formula, space group, system, theory, remark, formation enthalpy [eV]
tetragonal CuIn2LiSe4, #121, "v_In× center, 32 atoms per supercell, pure elements as reference", PBEsol+D3, doubtful: it includes the strain energy of another functional's geometry, 4.01
trigonal Pt5S4Se6, #164, "v_S× center (site 2 of 2), 45 atoms per supercell, pure elements as reference", BEEF-vdW, doubtful: it includes the strain energy of another functional's geometry, 1.47
tetragonal AuBaGeZn2, #107, "v_Ba× center, 25 atoms per supercell, pure elements as reference", r²SCAN+SOC, doubtful: it includes the strain energy of another functional's geometry, 3.47
orthorhombic Al4CoTi, #38, "v_Co× center, 36 atoms per supercell, pure elements as reference", vdW-DF2, doubtful: it includes the strain energy of another functional's geometry, 1.23
trigonal Co2F6Pb, #162, "O_i× center, 27 atoms per supercell, pure elements as reference", BLYP, doubtful: it includes the strain energy of another functional's geometry, 0.38
Sr2MnFeO6, P4/mmm, "neutral O vacancy (next to 1 Fe and 1 Mn), 40-atom cell, from the pure elements", HSE06, doubtful: it includes the strain energy of another functional's geometry, -0.32
NbV2Ga2, P4/mbm, "neutral V-on-Nb antisite, 30-atom cell, from the pure elements", TPSS, doubtful: it includes the strain energy of another functional's geometry, 0.46
rhombohedral PPt3Se4Y8, #166, "Pt_i× center, 32 atoms per supercell, pure elements as reference", PET-OMat-S (machine-learned potential), -, 0.28
orthorhombic CuRu4Ta3, #47, "v_Ta× center (14-fold site), 32 atoms per supercell, pure elements as reference", HSE06, doubtful: it includes the strain energy of another functional's geometry, 3.80
ZrCoNiZn, F-43m, "neutral Zr vacancy, 32-atom cell, from the pure elements", HSE06, doubtful: it includes the strain energy of another functional's geometry, 3.20
MgCdSTe, I212121, "neutral Mg vacancy, 32-atom cell, from the pure elements", SCAN+rVV10, doubtful: it includes the strain energy of another functional's geometry, 4.62
rhombohedral SSeTe2Zn4, #160, "S_Te× center (site 1 of 2), 32 atoms per supercell, pure elements as reference", HSE06, -, -0.64
orthorhombic CaMgPSbSr, #36, "v_Sr× center, 30 atoms per supercell, pure elements as reference", optB88-vdW, doubtful: it includes the strain energy of another functional's geometry, 4.62
KAsS3, P21, "neutral As vacancy, 30-atom cell, from the pure elements", LDA, doubtful: it includes the strain energy of another functional's geometry, 1.88
hexagonal CuNi, #194, "v_Cu× center, Cu-rich limit, 36-atom supercell", r2SCAN, -, 1.31
tetragonal Co2GaY2, #127, "v_Co× center, 30 atoms per supercell, pure elements as reference", PET-OMat-S (machine-learned potential), doubtful: it relaxed to a cell whose proportions differ from the given one's by over 8%, 0.21
monoclinic IrV11, #12, "Va_V× center (site 4 of 5), V-rich limit, 24-atom supercell", optB88-vdW, doubtful: it includes the strain energy of another functional's geometry, 3.06
monoclinic AlK3O3, #12, "v_Al× center, 28 atoms per supercell, pure elements as reference", r²SCAN+rVV10, -, 11.13
Ga2InTe3, -, "v_Te× center (site 6 of 6) in a sheet, 36 atoms per supercell, pure elements as reference", PBEsol, -, 1.70
orthorhombic Lu5OSn3, #69, "v_O× center, 36 atoms per supercell, pure elements as reference", SevenNet-l3i5 (machine-learned potential), -, 6.27
orthorhombic Al3CoIrRh, #25, "v_Ir× center (next to 8 Al, 2 Co and 4 Ir), 48 atoms per supercell, pure elements as reference", N12, doubtful: it includes the strain energy of another functional's geometry, 1.70
Mo3SnS6Se2, P3m1, "neutral S vacancy (site 6 of 6), 36-atom cell, from the pure elements", PET-OMat-S (machine-learned potential), doubtful: it includes the strain energy of another functional's geometry, 3.07
orthorhombic MoN3Ta2, #26, "v_N× center (next to 2 Mo and 3 Ta), 24 atoms per supercell, pure elements as reference", HSE06, doubtful: it includes the strain energy of another functional's geometry, 1.71
Si2Te, -, "v_Si× center (next to 2 Si and 2 Te) in a sheet, Si-rich limit, 24-atom supercell", r²SCAN+SOC, doubtful: it includes the strain energy of another functional's geometry, 1.11